DFT results

| Compound | Space group | Case | Functional | Remark | Surface energy [J/m^2] |
|---|---|---|---|---|---|
| YAgSe2(001) slab | P212121, no. 19 | 13.6 Å film | PET-OMat-S (machine-learned potential) | - | 0.38 |
| Co2Pt(100) slab | C2/m, no. 12 | 15.4 Å film | HSE06 | doubtful: it includes the strain energy of another functional's geometry | 1.43 |
| GeSiCSn(010) slab | Pmm2, no. 25 | 5.6 Å film | r²SCAN+D3(BJ) | - | 1.40 |
| Ti4SiC2S(11-20) slab | P-6m2, no. 187 | 7.7 Å film | HSEsol | doubtful: it includes the strain energy of another functional's geometry | 2.60 |
| CaZnPtGe2 | I-4m2 | (100) surface, 8.3 Å film | BEEF-vdW | doubtful: it includes the strain energy of another functional's geometry | 0.81 |
| zircon-type EuCrO4(100) slab | - | 7.3 Å film | SevenNet-0 (machine-learned potential) | - | 0.29 |
| LaPd2Sn2 | C2/m | (010) surface, 10.2 Å film | r²SCAN+SOC | doubtful: it includes the strain energy of another functional's geometry | 1.22 |
| Fe5Pd7(100) slab | C2/m, no. 12 | 6.6 Å film | PBEsol | - | 2.35 |
| MgZr6Bi2(10-10) slab | P-62m, no. 189 | 20.2 Å film | HSE06 | doubtful: it includes the strain energy of another functional's geometry | 1.48 |
| MnP-type platinum monosilicide(110) slab | - | 7.6 Å film | r²SCAN+SOC | doubtful: it includes the strain energy of another functional's geometry | 1.54 |
| ScTiCo2(110) slab | Fm-3m, no. 225 | 6.4 Å film | LDA | doubtful: it includes the strain energy of another functional's geometry | 2.22 |
| ScRuNiSi2(100) slab | I-4m2, no. 119 | 5.8 Å film | HSE06 | doubtful: it includes the strain energy of another functional's geometry | 2.28 |
| Nb10Mo(001) slab | C2/m, no. 12 | 18.5 Å film | PBEsol | - | 2.66 |
| SrCuMnTe3(001) slab | P21/m, no. 11 | 9.0 Å film | r2SCAN | - | 0.26 |
| MgBe2P2(11-20) slab | P-3m1, no. 164 | 5.4 Å film | LAK | doubtful: it includes the strain energy of another functional's geometry | 0.93 |
| Hf2TaMoSi2(100) slab | Pmn21, no. 31 | 3.5 Å film | PET-OMAD-S (machine-learned potential) | - | 2.58 |